otherwise H-terminated GaN(0001) under −1.5% in-plane strain, reaction NH3(g) + CH3* → NH2* + CH4(g) (exchange with a surface group; the molecule's H atom bonds to the surface group's C atom, and the rest of the molecule stays on the surface) at a surface Ga atom, 0.75 ML H coverage, H on an adjacent Ga, 1.02 nm² surface cell; HSE06-D3(BJ)//r²SCAN+rVV10 (remark: not checked against measurements); adsorption energy of the reactant before it reacts (negative values mean binding) -1.96 eV; ΔE_rxn from the separated reactants to the separated products -0.75 eV; reaction energy excluding product desorption (separated reactants to adsorbed products) -0.61 eV
β-gallia, Fe(Ga)–Li(Ga), charge -2, spin 5/2, on the Ga site with 6 O at a mean 2.00 Å and the Ga site with 6 O at a mean 2.00 Å, about C1 symmetry, nucleus: Ga with 4 O at 1.79 to 1.88 Å, 3.23 Å from the atom with the most spin; PBEsol on HSE06 geometries (remark: the isotropic part lacks core polarization); ⁶⁹Ga isotropic hyperfine coupling 22.5 MHz; b(⁶⁹Ga) (axial hf term, A∥ = a + 2b) 1.46 MHz